gadolinium-doped ZrO2 in the polar Pca2_1 phase, Gd on 6.25% of cation sites with compensating V_O on 1.56% of O sites (-2% biaxially strained (001) film, disorder represented by a single Zr30Gd2O63 SQS, concerted polarization flip along the tetragonal pathway) was studied in DFT-PBEsol (remark: the same calculation in r2SCAN+rVV10 missed its lab check; real films switch at far lower fields), where its intrinsic coercive field from the path's steepest slope (forward) equals 8.7 MV/cm and its intrinsic coercive field from the path's steepest slope (backward) equals 7.0 MV/cm.